- (2×2)-O/Ru(0001) (0.25 ML, hcp hollow), P atom (bonded to 3 O and C) of intact adsorbed BuPO3H2, coverage 0.57 per nm²: RPBE ΔSCF on r²SCAN+rVV10 geometries (remark: its lab check passed, but had no case like this) core-level P 2p3/2 binding energy (from the Fermi level, calibrated to one measured line) 133.28 eV
- bare Co(0001) surface, P atom (bonded to 3 H, and to 2 Co of the surface) of intact adsorbed PH3, coverage 1.19 per nm²: PBEsol ΔSCF on r²SCAN+rVV10 geometries (remark: its lab check passed, but had no case like this; at best metastable, as a reacted form is lower) core-level P 2p3/2 binding energy (from the Fermi level, calibrated to one measured line) 130.28 eV
- clean C54-TiSi<sub>2</sub>(001), P atom (bonded to 2 Si and 2 Ti of the surface) of reacted PCl3 (split into P (on Si and Ti) and 3 × Cl (on Ti)), coverage 0.64 per nm²: PBEsol ΔSCF on r²SCAN+rVV10 geometries (remark: its lab check passed, but had no case like this; the thin slab distorts; the surface is metastable, as it has a lower form; other products may be lower) core-level P 2p3/2 binding energy (from the Fermi level, calibrated to one measured line) 128.61 eV